Calculated properties

tetragonal ordered Hf0.5Zr0.5O2 [#115], +1.2% isotropic strain within the (001) plane by PBE -> volume 11.7 Å^3/atom
trigonal Sr3ZrTi2O9 [#164], uniaxially strained by +1.5% along [0001] by LDA -> volume 12.3 Å^3/atom